PBE+U gives La3Ga5MnO14 (P321) a unit-cell edge length a of 8.288 Å and a cell length c of 5.143 Å. DFT-PBEsol predicts that Fe₃Co₂Pt (P3̄m1) has a unit-cell edge length a of 4.061 Å, a cell length c of 5.057 Å, a calculated density of 11.05 g/cc and a mean nearest-neighbour distance of 2.448 Å. rev-vdW-DF2 predicts that Sc2Ge3Te6 (R3m) has a unit-cell edge length a of 4.087 Å, a cell length c of 64.88 Å, a calculated density of 5.697 g/cc, a mean nearest-neighbour distance of 2.836 Å, a minimum distance from Ge to its nearest neighbors of 2.781 Å and a distance from Ge to its farthest first-shell neighbor of 2.801 Å. PBE+U gives EuNi₉Ge₄ (I4/mcm) a unit-cell edge length a of 7.972 Å and a cell length c of 11.81 Å. Experimentally, EuNi9Ge4 (I4/mcm) has a = 7.957, c = 11.793 Å (CeNi8.5Si4.5 type).